formula  symmetry  functional  result
margarosanite (Ca2PbSi3O9)  -  r²SCAN  electron density-of-states effective mass 1.5 mₑ; electron effective density of states (Nc) at room temperature 4.4e+19 per cm³; energy separation to the next conduction band 0.36 eV; hole effective mass mh* 6.0 mₑ; mh* (DOS) 8.5 mₑ; 300 K effective density of valence-band states NV 6.2e+20 per cm³
triclinic Si2C3H6Cl4  #2  r2SCAN+rVV10  electron density-of-states effective mass 2.3 mₑ; electron effective density of states (Nc) at room temperature 8.8e+19 per cm³; energy separation to the next conduction band 0.13 eV; hole effective mass mh* 3.9 mₑ; mh* (DOS) 4.8 mₑ; 300 K effective density of valence-band states NV 2.7e+20 per cm³
α-aluminum(III) oxide  #167  r²SCAN  electron density-of-states effective mass 0.40 mₑ; electron effective density of states (Nc) at room temperature 6.3e+18 per cm³; energy separation to the next conduction band 2.91 eV; hole effective mass mh* 3.4 mₑ; mh* (DOS) 5.6 mₑ; 300 K effective density of valence-band states NV 3.3e+20 per cm³
rhombohedral KTaI3Cl3  #160  r2SCAN+rVV10  electron density-of-states effective mass 6.2 mₑ; electron effective density of states (Nc) at room temperature 3.9e+20 per cm³; energy separation to the next conduction band 0.00 eV; hole effective mass mh* 1.2 mₑ; mh* (DOS) 3.1 mₑ; 300 K effective density of valence-band states NV 1.4e+20 per cm³
monoclinic RbI2Br  #8  r2SCAN+rVV10  electron density-of-states effective mass 2.2 mₑ; electron effective density of states (Nc) at room temperature 8.4e+19 per cm³; energy separation to the next conduction band 2.97 eV; hole effective mass mh* 1.5 mₑ; mh* (DOS) 1.8 mₑ; 300 K effective density of valence-band states NV 6.3e+19 per cm³
Ba2PtO4  I41/acd  r²SCAN  electron density-of-states effective mass 4.0 mₑ; electron effective density of states (Nc) at room temperature 2e+20 per cm³; energy separation to the next conduction band 0.00 eV; hole effective mass mh* 1.8 mₑ; mh* (DOS) 3.1 mₑ; 300 K effective density of valence-band states NV 1.4e+20 per cm³
orthorhombic Rb3At2Br  #71  r2SCAN+rVV10  electron density-of-states effective mass 0.31 mₑ; electron effective density of states (Nc) at room temperature 4.3e+18 per cm³; energy separation to the next conduction band 1.91 eV; hole effective mass mh* 1.7 mₑ; mh* (DOS) 2.0 mₑ; 300 K effective density of valence-band states NV 7.3e+19 per cm³
monoclinic KEuPdO3  #12  r²SCAN  electron density-of-states effective mass 7.3 mₑ; electron effective density of states (Nc) at room temperature 5e+20 per cm³; energy difference from the first conduction band to the next with the same spin 0.11 eV; E_CBM(opposite spin) − E_CBM 0.74 eV; hole effective mass mh* 3.3 mₑ; mh* (DOS) 5.4 mₑ
monoclinic ZnCr3O(PO4)3  #11  r2SCAN+U  electron density-of-states effective mass 6.0 mₑ; electron effective density of states (Nc) at room temperature 3.7e+20 per cm³; energy difference from the first conduction band to the next with the same spin 0.07 eV; E_CBM(opposite spin) − E_CBM 0.00 eV; hole effective mass mh* 9.2 mₑ; mh* (DOS) 7.2 mₑ
triclinic C20H20Br4O8  #2  r2SCAN+rVV10  electron density-of-states effective mass 4.9 mₑ; electron effective density of states (Nc) at room temperature 2.8e+20 per cm³; energy separation to the next conduction band 2.33 eV; hole effective mass mh* 3.4 mₑ; mh* (DOS) 4.6 mₑ; 300 K effective density of valence-band states NV 2.5e+20 per cm³
rhombohedral K2HgNpCl6  #146  r2SCAN+rVV10  electron density-of-states effective mass 16 mₑ; electron effective density of states (Nc) at room temperature 1.7e+21 per cm³; energy difference from the first conduction band to the next with the same spin 0.01 eV; E_CBM(opposite spin) − E_CBM 0.47 eV; hole effective mass mh* 4.9 mₑ; mh* (DOS) 3.5 mₑ
monoclinic SrIn2F6  #15  r²SCAN  electron density-of-states effective mass 2.8 mₑ; electron effective density of states (Nc) at room temperature 1.2e+20 per cm³; energy separation to the next conduction band 1.52 eV; hole effective mass mh* 4.1 mₑ; mh* (DOS) 6.6 mₑ; 300 K effective density of valence-band states NV 4.2e+20 per cm³